Computed values

S_O defect near the amorphous HfO2/1L MoS2 interface, 1.4 Å deep in the a-HfO2 layer measured from interface 2, bonded to 4 Hf by HSE06+D3(BJ) (remark: one site in one model; a metastable level; includes a wider rearrangement of the stack; not converged with the cell's size; this method missed its lab check) → ε(+2/+1) − E_VBM (monolayer MoS2) 2.07 eV, depth of the (+2/+1) trap level below the conduction band edge of monolayer MoS2 0.05 eV, (+2/+1) charge transition level above the VBM of amorphous HfO2 2.97 eV, EC − Et (+2/+1, a-HfO2) 2.59 eV